formula	space group	system	functional	remark	result
fcc Rh Σ9 (221)[1-10] symmetrical tilt grain boundary containing H	-	interstitial impurity, 1.15 impurity atoms per nm²	r2SCAN + Landauer transport	this method missed its lab check on pure metals' clean boundaries; may not be converged	added area-specific resistance vs. the undoped boundary 0.002 fΩ m²; RA 0.406 fΩ m²; 1 − T̄ (T̄ = mean electron transmission probability) 47.8 %; Landauer conductance per unit area 1.178 ×10¹⁵ S/m²
CNH2(a) → NH2(a) + C(a), Al3Ti(110), Al termination	-	-	r2SCAN+rVV10//rev-vdW-DF2	the same calculation in rev-vdW-DF2 missed its lab check	activation energy from the adsorbed reactant 0.99 eV
polar orthorhombic (Pca21) ZrO2 with Sc on 6.25% of the cation sites and compensating vacancies on 1.56% of the O sites	-	(111) film at +3% biaxial strain, one quasi-random Zr30Sc2O63 cell, uniform polarization reversal through the tetragonal structure	r2SCAN	not checked against measurements; the polar phase is strongly distorted; the tetragonal structure is distorted	ΔE between final and initial polarization states, E_final − E_initial, with dopants kept on their original sites 11.1 meV per formula unit; spontaneous polarization P_s (half the switched charge along c) 34.1 μC/cm²
InF3 surface with (01-12) orientation	-	reaction In* + 3 F* + 3 CH3OH(g) → In vacancy + In(OCH3)3(g) + 3 HF(g) at a top In atom (originally bonded to 6 F), A = 1.17 nm² per surface cell	r2SCAN+rVV10	this method missed its lab check on which materials etch	overall energy of reaction per atom etched 6.14 eV
free-standing ZrO2 slab (parent phase: monoclinic P21/c, orientation: (011), cation layers: 4)	-	without adsorbed species	one-shot HSE06 on r2SCAN+rVV10 orbitals and geometries	not checked against measurements; the k-mesh can miss a band edge	χ (bulk CBM, two-surface average) 1.75 eV
gas-phase reaction SiMe4 + NH3 → SiMe3(NH2) + CH4	-	-	transition-state theory on CCSD(T)//PBE0-D3(BJ)	not checked against measurements; the barrier from the reactants' complex may be much higher	base-10 logarithm of the per-molecule reaction rate in s⁻¹ at 200 °C and p(co-reactant) = 100 Pa -21.2; base-10 logarithm of the per-molecule reaction rate in s⁻¹ at 300 °C and p(co-reactant) = 100 Pa -16.8; base-10 logarithm of the per-molecule reaction rate in s⁻¹ at 400 °C and p(co-reactant) = 100 Pa -13.8
substitutional Co on Si sites at the (011) twin boundary in C54 TiSi2	-	0.88 solute atoms per nm², with a the shortest axis and c the longest	r2SCAN + Landauer transport	this method missed its lab check on pure metals' clean boundaries; what a magnetic solute adds depends strongly on the functional; the functionals differ on the solute's moment; may not be converged	added area-specific resistance vs. the undoped boundary 0.249 fΩ m²; RA 1.08 fΩ m²; 1 − T̄ (T̄ = mean electron transmission probability) 39.7 %; Landauer conductance per unit area 0.3690 ×10¹⁵ S/m²
H2O* dissociation to OH* and H* on the Mo(110) surface at a Cp precoverage of 2.3 nm⁻²	-	lateral cell area: 1.75 nm²	harmonic transition-state theory on rev-vdW-DF2	this method missed its lab check on clean surfaces' barriers	log10 of the forward rate constant in s⁻¹ at 200 °C 10.7; log10 of the forward rate constant in s⁻¹ at 300 °C 11.0; log10 of the forward rate constant in s⁻¹ at 400 °C 11.3; log10 of the reverse rate coefficient in s⁻¹ per surface site at 300 °C, for unit coverages of the reacting species -1.0
dissociative electron attachment to gas-phase Ir(PF3)4 forming PF3⁻ and Ir(PF3)3	-	-	B2GP-PLYP-D3(BJ)//ωB97X-D3(BJ)	not checked against measurements	E_th (thermochemical, 0 K) 2.23 eV
Si (silicon)	-	substitutional titanium (Ti_Si), μ_tot(q = 0) = 0 μB, μ_tot(q = -1) = 1 μB	HISS	-	mass-weighted atomic displacement between the relaxed 0 and -1 charge states 0.63 amu^½ Å; ΔR_max between charge states 0 and -1 0.02 angstrom
wurtzite polymorph of ZnO missing 4.17% of its lattice oxygen with the resulting vacancies uncompensated	-	Zn48O46 cell relaxed to zero stress, P reversal in 48 f.u., lowest-energy path obtained with no constraints imposed	PBEsol	not checked against measurements	polarization switching barrier 56.2 meV per formula unit
dissociative electron ionisation of an isolated CFBr3 molecule into CBr3⁺, atomic fluorine and 2 outgoing electrons	-	-	B2GP-PLYP-D3(BJ)//ωB97X-D3(BJ)	this method's mean absolute error is over its lab check's limit	E_th (thermochemical, 0 K) 12.06 eV
beta-silicon nitride	-	nitrogen on the silicon site (N_Si), μ_tot(q = +1) = 0 μB, μ_tot(q = 0) = 1 μB	DD-r2SCAN + one-dimensional multiphonon theory with HSE06 coupling	a lower electronic state was found; the carrier changes its orbital on the way; such values missed their lab check badly, and real capture can be far faster	hole trapping cross-section at room temperature, direct multiphonon mechanism, trap charge 0 before capture 2.5e-15 cm²
dissociation of adsorbed MoBr4 into adsorbed MoBr3 and Br on Mo/N-terminated β-Mo2N(001)	-	-	harmonic transition-state theory on r2SCAN+rVV10//rev-vdW-DF2	the same calculation in rev-vdW-DF2 missed its lab check on barriers; it probably has a faster way to split; a reactant or product has no intact minimum	log10 γ at 300 °C, γ = reaction probability per gas-surface collision 0.0
the first intermediate in the aqueous cleavage of the Ga-N bond of Ga(OH)2(H2O)-NHGa(OH)2(H2O) (a cluster model of GaN) by oxalic acid	-	3 further explicit waters, etchant at 1 mol/L, a path on which the metal first binds the new group; at this point: with the bond whole and a new group other than water on the metal	ωB97M-V/SMD//B3LYP-D4	-	bond order (Wiberg) of the Ga–N linkage to the departing fragment 0.52; net atomic charge of the gallium centre from intrinsic atomic orbitals 1.34 e; IAO atomic charge on the departing N atom -0.95 e
ZrF4 (β polymorph), (100) surface	-	ligand transfer F* + AlH(CH3)2 → H* + AlF(CH3)2, which hands H to a top Zr atom (originally bonded to 6 F), A = 1.54 nm² per surface cell	transition-state theory on r2SCAN+rVV10	this method missed its lab check on barriers; a higher saddle may lie on the way; a lower path may exist; the products lie above the transition state	log10 k (k in s⁻¹) at 150 °C, starting from the adsorbed state 5.5; log10 k (k in s⁻¹) at 250 °C, starting from the adsorbed state 6.8; log10 k (k in s⁻¹) at 350 °C, starting from the adsorbed state 7.7
anatase TiO2 with 1 Ga for Ti and 1 Cl for O in 16 formula units	-	lowest arrangement found, stress-free, space group P1, the ideal anatase cell's axes a ≤ b	PBEsol	not checked against measurements; the cell is polar, so this may be a frozen ferroelectric's response; includes local shifts around the defects	ionic polarisation using formal charges 4.1 μC/cm²
amorphous SiO2 with 4.1 OH per nm²	-	bis(diethylamino)silane adsorbed on a full inhibitor layer of (dimethylamino)trimethylsilane (bound by SiMe3(NMe2) + H* → SiC3H9* + C2H7N; 2.8 per nm²), less one molecule per cell,, 1.45 nm² cell	transition-state theory on optB88-vdW//r2SCAN+rVV10	not checked against measurements; one patch of a glass that a learned potential made; the slab has a lower form; with estimated vibrations	log10 k_des (k_des in s⁻¹) for desorption of the intact molecule at 150 °C 8.2; log10 k_des (k_des in s⁻¹) for desorption of the intact molecule at 250 °C 10.3; log10 k_des (k_des in s⁻¹) for desorption of the intact molecule at 350 °C 11.6
electron-attachment-induced fragmentation of vapor-phase C4H2 into CHCCC⁻ and neutral H	-	parent molecule: butadiyne	PBE0-D3(BJ)//ωB97X-D3(BJ)	not checked against measurements	E_th (thermochemical, 0 K) 2.06 eV
W(110) with 0.9 Cl per nm² on its terrace	-	etch step *WOCl2 + *Cl → WOCl3(g) (the W is an adatom, and takes Cl from the terrace), 1.13 nm² cell	transition-state theory on rev-vdW-DF2//r2SCAN+rVV10	not checked against measurements; a higher saddle may lie on the way; the products lie above the transition state	log10[k(25 °C)/s⁻¹] for crossing the barrier -5.1; log10[k(250 °C)/s⁻¹] for crossing the barrier 2.5; log10[k(600 °C)/s⁻¹] for crossing the barrier 6.6
In-Ga-Zn oxide (amorphous, 2:1:1 metal atomic ratio)	-	O atom (bonded to 2 In and 2 Ga; to 2 In and 1 Ga without the defect; 2.78 Å from the defect) at an O vacancy holding one H (charge -1; as H on metal; the missing O was bonded to 2 In and 2 Zn; nearest metals Zn at 1.5 Å, Zn at 2.1 Å, In at 2.5 Å, In at 2.5 Å and In at 2.9 Å)	LAK on r2SCAN geometries	such values missed their lab check; a learned potential made the glass; it may ionize in a larger cell; metals trap two of the electrons, and in HSE06 such forms are almost never as stable as charge +1; includes a lasting rearrangement of the glass	¹⁷O quadrupole coupling constant (C_Q) -2.72 MHz
wurtzite Al0.67Sc0.33N(0001) film sandwiched between two Al(111) electrodes under short-circuit boundary conditions	-	8 cation planes thick, ordered alloy with zigzag chains of the rarer cation, fcc Al strained to fit the film, abrupt single-domain model, with 1/3 O added for each outermost cation at its top interface, at the bottom electrode	TASK on r2SCAN+rVV10 geometries	the same calculation in r2SCAN+rVV10 missed its lab check; an electrode reconstructed; includes any change in the interface's bonding	ferroelectric modulation of the electron barrier height (polarisation away from minus towards the electrode) -0.20 eV
gaseous Se2⁺	-	cation of: diselenium	ωB97M-V//ωB97X-D3(BJ)	-	multiplicity of the most stable spin state 2
NiSi (nickel monosilicide)	Pnma, No. 62	substitutional magnesium impurity at the nickel site (Mg_Ni)	r2SCAN	-	net Bader charge of magnesium 1.59 e; local magnetic moment on Mg 0.0 Bohr magnetons; relaxation volume 10.3 Å3; closest Mg-Si contact 2.45 angstrom; closest Mg-Ni contact 2.58 angstrom
the gas-phase dissociation MoCp(CO)2(NO) → MoCp(CO)(NO) + CO	-	-	ωB97M-V//ωB97X-D3(BJ)	not checked against measurements	bond strength (BDE, 0 K) 2.04 eV
amorphous Al2O3 surface with an OH density of 7.2 nm⁻²	-	reaction O-H* + Mo(MeCp)(CO)2(NO) → O-Mo(CO)2(NO)* + MeCpH (Mo(MeCp)(CO)2(NO) = dicarbonyl(methylcyclopentadienyl)(nitrosyl)molybdenum) at a full inhibitor layer of (dimethylamino)trimethylsilane (bound by SiMe3(NMe2) + H* → SiC3H9* + C2H7N; 2.7 per nm²), less one molecule per cell,, slab cell with a surface area of 1.11 nm²	rev-vdW-DF2//r2SCAN+rVV10	not checked against measurements; an unconfirmed saddle; one patch of a glass that a learned potential made; the slab has a lower form	E_TS relative to the separated reactants 0.97 eV; E_a from the adsorbed state 1.64 eV; inhibitor-induced shift in transition-state energy (inhibited minus uninhibited surface, each at its best site) 0.66 eV
Ga DB backed by three N atoms near the interface of SiO2 with the polar faces of GaN	-	Ga-face GaN(0001)/SiO2, interface no. 1, 0.6 Å on the GaN side	TASK	one site in one model; one charge is only metastable; the same calculation in HSE06 failed its lab check on Si and SiC	(0/-1) charge transition level above the VBM of GaN 3.29 eV
Sc(C2H5)I2(a) → Sc(C2H4)I2(a) + H(a) on Al3Sc(111)-Al/Sc	-	-	RPBE//rev-vdW-DF2	this method puts whole depositions too far uphill	Δ_rE for separately adsorbed species 0.29 eV
amorphous indium zinc oxide with an atomic In:Zn ratio of 1:5	-	O atom (bonded to 1 In and 3 Zn; 2.86 Å from the defect) at an O vacancy holding one H (charge +1; as H on metal; the missing O was bonded to 4 Zn; nearest metals Zn at 1.8 Å, Zn at 1.8 Å, Zn at 2.4 Å, Zn at 2.9 Å and Zn at 3.1 Å)	HSE06 on r2SCAN geometries	such values missed their lab check; a learned potential made the glass	¹⁷O quadrupole coupling constant (C_Q) 2.45 MHz
pair of neutral Br and Xe atoms in vacuum	-	head-on approach along the lowest potential curve found, at the stated c.m. energy	scalar-relativistic r2SCAN	not checked against measurements	r_min at 1000 eV 0.689 angstrom; r_min at 3000 eV 0.4827 angstrom
gaseous InBr3(PMe3)⁻	-	doublet, anion of: tribromo(trimethylphosphine)indium	ωB97X-D3(BJ)	-	ZPE correction 3.186 eV
polar orthorhombic ZrO2 with Sn substituting for 3.12% of the cations	-	zero pressure, one Zr31SnO64 SQS	PBEsol	not checked against measurements	unit-cell parameter a 5.260 angstrom; b-axis lattice parameter 5.050 angstrom; c lattice parameter 5.072 angstrom